Computed values

DFT-r2SCAN predicts that Ga4Te5Se [P1] has a hole mass (harmonic mean over directions) of 0.314 m_e, a highest zone-centre vibration of the computed cell of 260.3 cm⁻¹ and an energy of mixing from Ga2Se3 and Ga2Te3 in the Cc structure of 3.482 meV/atom.